Hf3Ti3N4 (space group R32), neutral N interstitial, 40-atom cell / DFT-PBEsol / largest shift of a host atom: 0.160 Å
silver indium diselenide (AgInSe₂) (space group P4/nmm, tetragonal), (1 0 0) surface, thickness t = 3.9 Å / DFT-PBEsol / surface energy: 0.2 J/m2
HfZrN₂ (space group Pmmn, orthorhombic), (1 0 0) surface, thickness t = 6.3 Å / DFT-PBE / density of states within about 0.2 eV of the Fermi level: 0.626 states/eV per atom
Ni₂AsI (space group P6̄m2, hexagonal) / DFT-PBE / volume: 18 Å³/atom
C16 Zr₂Fe, neutral interstitial H, supercell of 24 atoms, under zirconium-rich conditions / SevenNet-0 (machine-learned potential) / formation energy: -0.3 eV
Sn4S5Se3 (space group Cm), neutral Se vacancy (site 2 of 3), 24-atom cell / DFT-PBEsol / mean outward shift of the defect site's first shell of neighbours: 0.049 Å / largest shift of a host atom: 0.547 Å
AsPNb₂O₈ (space group Pc, monoclinic) / SevenNet-0 (machine-learned potential) / formation energy: -2.0 eV/atom
ruthenium metal (Ru), (0001) surface, thickness t = 12.9 Å / RPBE / work function: 4.8 eV [measured: work function 5.52 eV (single crystal, (0001) face, photoemission)]
MnBi₂Se₄ (space group P1̄, triclinic), Pb substitutional on Bi (7-fold site), 1 in every 8 substituted / DFT (LDA) (remark: not the ground state) / net spin moment of the cell: 19 μB / largest spin moment on one atom: 4.571 μB
aluminium antimonide (AlSb), neutral interstitial O, cell size N_atoms = 54 / DFT-PBEsol / largest shift of a host atom: 0.520 Å
LaBiAl₂O₆ (space group P4/mmm, tetragonal) / DFT (LDA) (remark: doubtful: it includes the strain energy of another functional's geometry) / energy of mixing from LaAlO3 and BiAlO3 in the Pm-3m structure: -3.616 meV/atom
tetragonal PbTiO3 (space group P4mm), N substituting for O (1-fold site), 8.33% N / PBEsol+U (remark: doubtful) / net spin moment of the cell: 0.126 μB / largest spin moment on one atom: 0.048 μB
CaAl₂PbSi (space group P3m1, trigonal), (112̄0) surface, thickness t = 8.7 Å / DFT-PBEsol (remark: doubtful: it includes the strain energy of another functional's geometry) / surface energy: 0.7 J/m2
RuCoSi₂, (001)-oriented film, slab thickness of about 9 Å / DFT-PBE / density of states within about 0.2 eV of the Fermi level: 0.474 states/eV per atom
Al₄P₃As (space group Cm, monoclinic), neutral As-on-Al antisite defect (site 1 of 4), cell size N_atoms = 48 / HSE06@PBE / calculated widest gap near the Fermi level: 1.010 eV / calculated gap between filled and empty levels: 0.920 eV
AgPb (space group Pm-3m) / PET-OMat-S (machine-learned potential) (remark: without LO-TO splitting) / highest zone-center phonon: 71 cm-1
alpha-molybdic oxide (space group Pnma, orthorhombic), 2D form, 2L / DFT (LDA) / ionization potential: 8.5 eV [measured: MoO3 (Pnma): ionisation energy 9.5 eV]
Ga₂AlP₃ (space group Imm2, orthorhombic), (1 0 0) surface, thickness t = 7.7 Å / DFT (LDA) / electron affinity: 4.5 eV
Pb₆S₅Se (space group C2/m, monoclinic) / DFT-PBEsol / lattice constant a: 13.28 Å / lattice constant b: 5.936 Å / lattice constant c: 8.399 Å / density: 7.841 g/cm³ / mean distance to the nearest neighbour: 2.947 Å / β of the conventional cell: 108.4 °
In₂GaN₂As (space group Imm2, orthorhombic), (0 1 0) surface, thickness t = 7.5 Å / DFT-PBEsol / density of states within about 0.2 eV of the Fermi level: 0.177 states/eV per atom
Ga₂Al₄As₂PSb₃ (space group Pm, monoclinic), neutral Al-on-As antisite defect (site 2 of 2), cell size N_atoms = 48 / DFT-PBEsol / mean outward shift of the defect site's first shell of neighbours: 0.027 Å / largest shift of a host atom: 0.243 Å
zinc telluride (ZnTe), (1 1 0) surface, thickness t = 10.6 Å / PET-OMat-S (machine-learned potential) / surface energy: 0.2 J/m2 [measured: surface energy 0.56 J/m² ((110) face, fracture energy, fracture experiments)]
GaTaC₂ (space group R3m, rhombohedral) / DFT-PBE / lattice constant a: 3.441 Å / lattice constant c: 16.24 Å / density: 8.220 g/cm³ / mean distance to the nearest neighbour: 2.033 Å / shortest distance between two atoms: 1.981 Å
SrCaCd₄Sb₄ (space group C2/m, monoclinic) / DFT-PBEsol / energy of mixing from CaCd2Sb2 and SrCd2Sb2 in the P-3m1 structure: 3.382 meV/atom
IrCoAl₂ (space group Fm3̄m, cubic), (1 1 0) surface, thickness t = 12.4 Å / DFT (r2SCAN) / density of states within about 0.2 eV of the Fermi level: 0.374 states/eV per atom
GST-225 (Ge₂Sb₂Te₅) (space group Cm, monoclinic), (0 1 0) surface, thickness t = 12.0 Å / DFT-PBEsol / ionization potential: 4.5 eV
HfZr₂CN₂ (space group P3m1, trigonal), neutral Hf vacancy, 24-atom supercell, elemental reference states / rev-vdW-DF2 (remark: doubtful: it includes the strain energy of another functional's geometry) / formation energy: 5.8 eV
Na₄ZrCO₆ (space group C2, monoclinic), (1 0 0) surface, thickness t = 14.0 Å / DFT-PBEsol / electron affinity: 1.5 eV
GaAlN2 (space group P3m1), neutral N vacancy (next to 1 Al and 3 Ga), 32-atom cell / DFT-PBE (remark: doubtful) / net spin moment of the cell: 0.121 μB / largest spin moment on one atom: 0.017 μB
Ta₂ZrN₃ (space group P6̄2m, hexagonal), (101̄0) surface, thickness t = 9.2 Å / optB88-vdW / calculated band gap: 0.0 eV
HfNbAlC (space group P-3m1), neutral Hf vacancy, 32-atom cell, from the pure elements / DFT-PBE / formation energy: 5.7 eV
Sc5InN6 (space group Cmmm), neutral N vacancy (site 4 of 4), 24-atom cell, from the pure elements / RPBE (remark: doubtful: it includes the strain energy of another functional's geometry) / formation energy: 1.5 eV